Calculated properties

## trigonal MgN2Sn (P3m1, No. 156)
RPBE results
lowest optical-branch frequency at the BZ center (negative for an imaginary mode): 124.9 cm⁻¹

## trigonal ordered Cd0.5Hg0.5Se (P3m1, No. 156)
Stillinger-Weber (force field) results
compression modulus: 53 GPa